## MgZr3Pt2PdIn2 (space group Amm2)
r2SCAN results
DOS within ~0.2 eV of E_F: 0.405 states/eV per atom

## ZrVI6 (space group P-31m), neutral Ar interstitial, 24-atom cell
HSE06+D3(BJ) results
remark: not the ground state
computed largest spacing between adjacent energy levels near the Fermi level: 1.485 eV
computed HOMO-LUMO gap: 1.485 eV
net spin magnetization integrated over the cell: 9 μB
maximum site-projected spin moment: 2.675 μB